## bare bixbyite In2O3(111), C atom (bonded to H and 2 C; one of 5 alike) of intact adsorbed aniline, coverage 0.56 per nm²
HSE06 ΔSCF on r²SCAN+rVV10 geometries results
remark: not checked against measurements
C 1s XPS binding-energy shift w.r.t. C bonded to H and 2 C in gas-phase benzenamine, averaged over 5 such atoms: 0.44 eV

## galena (PbS) (space group Fm-3m), interstitial Cu
r²SCAN+rVV10 with HSE06 band edges results
remark: a lower state may be missing; this method missed its lab check
maximum stable charge state: 1 e
lowest value of q among the stable charge states: 0.00 e

## amorphous InGaZnO4 of low density (5.53 g/cm³), In atom (bonded to 5 O; to 6 O without the defect; 2.61 Å from the defect) at an O vacancy (charge 0; the missing O was bonded to 2 In and 2 Ga; nearest metals Ga at 1.8 Å, In at 1.9 Å, Ga at 2.4 Å, In at 2.6 Å and Ga at 3.4 Å)
DFT (r2SCAN) results
remark: not checked against measurements; a learned potential made the glass; with the core hole its sign may differ
In 1s XPS binding energy shift (initial-state approximation) referenced to the mean of all In sites in the defect-free film: 0.08 eV
ΔEB(In 1s, initial state) with respect to the same site in the defect-free cell: 0.17 eV

## reaction Rh(acac)(cod)* → Rh(CH3C(O)CHC(CH2)O)(cod)* + H* on Rh(111) precovered with 5.1 O per nm², 1.57 nm² cell, acac: acetylacetonate, cod: 1,5-cyclooctadiene
r²SCAN+rVV10//rev-vdW-DF2 results
remark: the same calculation in rev-vdW-DF2 missed its lab check on clean surfaces' barriers; any barrier to entering the layer is left out; the slab's lower magnetic state isn't used
transition-state energy referenced to the vapor-phase reactant: -2.09 eV

## an extra Sn atom in amorphous Ni50Zr50, relaxed from the largest voids, mean over sites
RPBE on r²SCAN geometries results
remark: the same calculation in r2SCAN missed its lab check; a learned potential made the glass; some hops end in hardly any well; single hops understate the barrier to diffusion
minimum migration energy for one hop: 0.96 eV

## wurtzite gallium nitride (space group #186), vacancy-Ca pair (V_{Ga}–Ca_{Ga}), total magnetization (μB): 1 for q = -1, 2 for q = -2, metastable minimum for q = -2
hybrid DFT (HSE06) results
remark: one charge is never the lowest (negative U); the pair isn't bound at some charges
configuration coordinate displacement ΔQ for the -1/-2 transition: 3.25 amu^½ Å
largest atomic displacement between the -1 and -2 charge states: 0.32 Å

## ruthenium grain-boundary diffusion along the CSL Σ5 (210)[001] symmetric tilt boundary in face-centred cubic copper
RPBE results
remark: the same calculation in r2SCAN missed its lab check
Em(Ru_Cu–V_Cu) along [001]: 0.52 eV
Em(Ru_Cu–V_Cu) along [1-20]: 0.63 eV
energy barrier for Ru interstitial or interstitialcy migration along [001]: 0.93 eV
energy barrier for Ru interstitial or interstitialcy migration along [1-20]: 1.21 eV

## [Zr(C2H3O2)(OH)(H2O)5]²⁺(aq), dodecahedral, singlet, ligand bound by 2 carboxyl O; ligand, in any protonation state: acetate
ωB97M-V/SMD//B3LYP-D4 with no outer waters results
lowest zirconium–carboxyl oxygen Wiberg bond order: 0.32
largest zirconium–carboxyl oxygen Wiberg bond order: 0.41
Wiberg bond order of the Zr–hydroxide bond: 0.97
lowest Zr–OH2 Wiberg bond index: 0.35
largest Wiberg index between zirconium and any aqua ligand: 0.38